First-principles data

Crystal  Space group  Case  Method  Displacement u<sub>⊥</sub> from the bulk lattice site (normal to the vicinal plane, positive outwards) [Å]  Average change from bulk in the lengths of bonds to neighboring atoms [%]  ε<sub>d</sub> − E<sub>F</sub> (occupied states only) [eV]
Cu  Fm-3m, No. 225  step along [010] on the (100) surface, unreconstructed monatomic step, vicinal (701) surface, terrace width 12.5 Å, averaged over Cu atoms with coordination number 8 (cutoff 3.03 Å)  DFT (PBEsol)  -0.05  -1.0  -2.46
Ru  P6<sub>3</sub>/mmc, No. 194  step along [1-210] (that of faces tilted towards (10-10)) on the (10-11) surface, single-height step modelled by the stepped (20-21) surface without reconstruction, terraces 8.5 Å across ending in two closely spaced planes, edge termination ranked second in stability by PBEsol, whose most undercoordinated atom is 6-coordinate Ru, for the 9-coordinate Ru atom counting neighbours out to 3.15 Å  DFT (PBEsol)  -0.07  -1.5  -2.88